First-principles data

Task: estimate the r2SCAN+D3(BJ) result for wurtzite-kesterite Ag2ZnSiS4 (-3% strain along [001], no Poisson relaxation).
Answer: theoretical direct band gap 2.531 eV
Experimentally, unstrained Ag2ZnSiS4 (monoclinic, Pc) has a band gap of 3.28 eV (direct).